[r2SCAN meta-GGA] Al1 Cu5 Pt6 (space group Cmmm, No. 65), (010) surface, 11.7 Å thick film: near-Fermi-level density of states (DOS, window half-width ≈ 0.2 eV) = 0.473 states/eV per atom
[SG4] Au3 Bi2 In2 (space group C2/m, No. 12), (001) surface, 5.7 Å thick film: work function = 3.79 eV
[TASK] Mg2C (space group Fm-3m), (110) surface, 7.7 Å film: computed lowest direct bandgap = 0.927 eV
[r2SCAN meta-GGA] RhCo (space group P3m1), Ag substituting for Rh (site 5 of 7), 4.76% Ag: unit-cell edge length a = 2.637 Å, c-axis lattice parameter = 29.21 Å, ⟨d⟩ from the doped site to its 12 NNs = 2.674 Å, volumetric strain based on volume per atom = 0.631 %
[HISS] Ca1 O6 Sn1 Te1 (space group P312, No. 149), (112̄0) surface, 7.9 Å thick film: EA = 4.69 eV
[PBEsol+DMFT] Cs2 F4 V1 (space group I4/mmm, No. 139), (100) surface, 6.3 Å thick film (remark: not the ground state): largest screened d-shell local moment in the paramagnetic phase = 2.975 Bohr magnetons, highest instantaneous on-site magnetic moment of the d electrons = 3.008 Bohr magnetons
[DFT (PBEsol)] Fe1 Ni2 Pt1 (space group I4/mmm, No. 139), neutral vacant Fe site, vs. pure elements, 32 atoms/cell: formation energy = 1.81 eV
[r2SCAN meta-GGA] Ga1 N5 Sc2 Y2 (space group R3m, No. 160), neutral vacant Y site (site 2 of 2), 30 atoms per supercell (remark: doubtful: the moment doesn't fit the electron count, so bands are partly filled on this k-mesh): computed largest spacing between adjacent energy levels near the Fermi level = 1.442 eV, computed HOMO-LUMO gap = 0.000 eV
[rVV10] O2 Sr1 Tl2 (space group R3̄m, No. 166), In substitutional on Tl, 1-in-14 replacement: computed largest spacing between adjacent energy levels near the Fermi level = 1.138 eV, computed HOMO-LUMO gap = 1.138 eV
[r2SCAN+SOC] Hf3PTe3 (space group P21/m), (010) surface, 5.7 Å film (remark: doubtful: it includes the strain energy of another functional's geometry): surface energy σ = 0.99 J m⁻²
[PET-OMat-S (machine-learned potential)] Nb4 Pd7 Pt5 (space group Cm, No. 8): shear sound speed (polycrystalline) = 2.537 km/s, Debye temperature derived from elastic moduli = 337.3 K
[r2SCAN meta-GGA] Ag1 Sc5 Se8 (space group F4̄3m, No. 216): mean atomic volume = 25.4 A^3/atom